Computed values

Calculations on the complex formed by Al at the Hf position and N at the O position (Al_Hf–N_O) in ordered Hf0.5Zr0.5O2 (Pc, no. 7) (atomically ordered alloy, global-minimum geometry for each charge state q) with HSE06 (remark: the supercell may bias an open shell's anisotropy; not checked against measurements) yield a ΔE_form at ε_vol = -1.5% (hydrostatic), q = +3, EF at VBM of 45 meV, a ΔE_form at ε_vol = +1.5% (hydrostatic), q = +3, EF at VBM of -68 meV, a change in defect formation energy at -2% biaxial strain in the (001) plane for charge state +3, with the Fermi level at the VBM of 108 meV, a change in defect formation energy at +2% biaxial strain in the (001) plane for charge state +3, with the Fermi level at the VBM of -242 meV, a ΔE^f (q = +3, EF = Ev, σ ∥ [100], ε = -1%) of 67 meV and a ΔE^f (q = +3, EF = Ev, σ ∥ [100], ε = +1%) of -65 meV.
With rev-vdW-DF2, we obtain for the dissociation of adsorbed AlH(CH3)2 into adsorbed AlH(CH3) and CH3 on Al-terminated θ-CuAl2(001) with 2.2 preadsorbed acetylacetonate ligands per nm² (1.83 nm² cell, acac: acetylacetonate) (remark: this method missed its lab check on clean surfaces' barriers; the surface itself rearranges; the layer rearranges into a lower form than its reference; the layer has a lower arrangement that the search missed; counts from the reactant's rearranged layer) an activation barrier relative to the adsorbed reactant of 0.03 eV.
With r²SCAN+rVV10, we obtain for the reaction Mo(NMe2)4 → C8H23MoN4* + H* (by C-H scission; Mo(NMe2)4 = tetrakis(dimethylamido)molybdenum) at a full inhibitor layer of aniline (bound by aniline → C6H6N* + ½ H2; 2.0 per nm²) on clean W(110) (1.48 nm² surface unit cell) (remark: not checked against measurements) a reaction energy to the adsorbed products, relative to the separated reactants of -1.27 eV.
With rev-vdW-DF2, we obtain for Rh(CH2CHCH)(CO)2 adsorbed on Si-terminated MnP-type RhSi(011) (axes b < a < c) a r_max(C–O), adsorbate-internal bonds of 1.18 Å.